DFT results

Task: estimate the r²SCAN+U+rVV10 result for Cu3O4 (C2/m).
Answer: magnetic moment per atom 0.00 μB per atom

Q: What does r²SCAN+rVV10 give for BaAg₂SiTe₄ (#23)?
A: The magnetic moment per atom is 0.00 μB per atom.

Task: estimate the r2SCAN result for PdPtInPb (Cmcm).
Answer: magnetic moment per atom 0.00 μB per atom

Task: estimate the r2SCAN result for Zr5In4 (P4/mmm) (remark: the magnetic order is undecided).
Answer: magnetic moment per atom 0.14 μB per atom

Task: estimate the r²SCAN+rVV10 result for CaY₆ZrCON₆ (#123).
Answer: magnetic moment per atom 0.00 μB per atom

Task: estimate the PBEsol result for BiMg₂ScO₆ (#146).
Answer: magnetic moment per atom 0.00 μB per atom

Task: estimate the r²SCAN+rVV10 result for MgGe₄Se₅ (#166).
Answer: magnetic moment per atom 0.00 μB per atom

Task: estimate the r2SCAN result for Sr2GeSi7O18 (P1).
Answer: magnetic moment per atom 0.00 μB per atom